Simulation summary

1. Mg₅ZnGe₃O₁₂ (space group P1): PBEsol+D3(BJ) (remark: doubtful: it includes the strain energy of another functional's geometry) mixing enthalpy with respect to R3̄ Zn₂GeO₄ and R3̄ Mg₂GeO₄ -1.529 meV atom⁻¹